Formula; Symmetry; Case; Method; Remark; Mean carrier speed at the Fermi energy [10⁵ m/s]
Pt2Mo-type VNi2; Immm; -1.5% biaxial strain in the (100) plane; MS2; -; 3.346
InLiO; P4/mmm; -; DFT-LDA; -; 6.963
PdCuSnBi; No. 156; at the lattice parameters of AuCuSnBi; GGA-PBEsol; doubtful; 8.828
ZrTiN2; P-6m2; -; DFT-LDA; doubtful; 4.400
L12 Pd3Fe; -; -; optB88-vdW; doubtful; 2.768
PdAu3; No. 221; at the lattice parameters of NiAu3; SCAN; doubtful; 10.05
hcp Ta; P63/mmc; -; r2SCAN meta-GGA; doubtful; 4.632
SnGe; No. 12; -; GGA-PBE; doubtful; 8.699